- Sn2Si3C4Ge (space group No. 156), -0.5% uniaxial strain along [11-20]: hybrid DFT (HSE06) V/N 14.3 Å3/atom
- Cd4ZnSeTe4 (space group I-4m2): DFT-PBEsol (remark: without LO-TO splitting) highest optical phonon frequency at Γ 182 cm⁻¹